First-principles data

r2SCAN+rVV10 gives RbAgHfTeSeS (P21/m) a theoretical band gap with SOC of 0.00 eV.
r2SCAN+U predicts that Ni3PtO6 (P21/c) has a theoretical band gap with SOC of 0.00 eV.
r2SCAN predicts that SnTaSe2 (P63/mmc) has a theoretical band gap with SOC of 0.00 eV.
r2SCAN predicts that Y6Pd2Au (Immm) has a theoretical band gap with SOC of 0.00 eV.
HSE06 gives RuSb2Te (Immm) a theoretical band gap with SOC of 0.00 eV. Measurements on RuSb2Te (skutterudite, Im-3) find a band gap of 1.2 eV.
r2SCAN predicts that Sr2Pt4In3Bi (P-4m2) has a theoretical band gap with SOC of 0.00 eV.
r2SCAN predicts that Y2CoIr4P3 (P-4m2) has a theoretical band gap with SOC of 0.00 eV.
r2SCAN gives HfTi2NiPd3As4 (Pm) a theoretical band gap with SOC of 0.00 eV.
HSE06 predicts that Pb7SnTe8 (Fm-3m) has a theoretical band gap with SOC of 0.00 eV.
r2SCAN predicts that Zr4Ni3Pt (Pmm2) has a theoretical band gap with SOC of 0.00 eV.
r2SCAN predicts that Hf2RhGa3 (P63/mmc) has a theoretical band gap with SOC of 0.00 eV.
HSE06 gives InSnSe3 (P-1) a theoretical band gap with SOC of 0.00 eV.
r2SCAN gives Heusler ScPt2Al a theoretical band gap with SOC of 0.00 eV.
r2SCAN gives V2Ni3Pt4 (C2/m) a theoretical band gap with SOC of 0.00 eV.
r2SCAN gives ScPt6In (P4/mmm) a theoretical band gap with SOC of 0.00 eV.
r2SCAN predicts that CrPd4Pt3 (Immm) has a theoretical band gap with SOC of 0.00 eV.
r2SCAN gives MoCr5Ir6 (Immm) a theoretical band gap with SOC of 0.00 eV.
r2SCAN predicts that Ca2Pd2Pt2As3 (I-4m2) has a theoretical band gap with SOC of 0.00 eV.
r2SCAN+rVV10 gives CsTl2TiBr8 (P2/m) a theoretical band gap with SOC of 0.00 eV.
r2SCAN+rVV10 predicts that Y5HfSb6 (C2/m) has a theoretical band gap with SOC of 0.00 eV.
HSE06 predicts that In3BiSe (P21/m) has a theoretical band gap with SOC of 0.00 eV.
r2SCAN predicts that BaPdAuGaSn (P4/nmm) has a theoretical band gap with SOC of 0.00 eV.
r2SCAN+rVV10 predicts that RbCoCrTe3 (P21/m) has a theoretical band gap with SOC of 0.00 eV.
r2SCAN gives Pt3SnSb5 (P2/m) a theoretical band gap with SOC of 0.00 eV.